DFT results

Crystal; Space group; Case; Theory; Remark; Surface formation energy [J m⁻²]
Ru2ZnGe; P4/mmm; (110) surface, 8.4 Å film; vdW-DF-cx; doubtful: it includes the strain energy of another functional's geometry; 2.0
TiGeSi (001) surface; C2/c, #15; 10.9 Å thin film; LDA (VWN); doubtful: it includes the strain energy of another functional's geometry; 2.1
BaPbSO6; F-43m; (110) surface, 5.9 Å film; optB86b-vdW; doubtful: it includes the strain energy of another functional's geometry; 0.3
TiCoBi; F-43m; (110) surface, 10.5 Å film; SevenNet-l3i5 (machine-learned potential); -; 1.3
ZrTi3N4; P4/mmm; (110) surface, 8.6 Å film; DFT (PBEsol); -; 1.4
LiSbTe₂ (10-10) surface; P-3m1, #164; 7.4 Å thin film; DFT (r2SCAN); doubtful: it includes the strain energy of another functional's geometry; 0.2
Ag₂Al₃ (001) surface; C2/m, #12; 10.0 Å thin film; DFT (r2SCAN); doubtful: it includes the strain energy of another functional's geometry; 1.0
Th2S3-type Ti₂O₃ (100) surface; Pnma, #62; 7.8 Å thin film; DFT (PBEsol); -; 1.1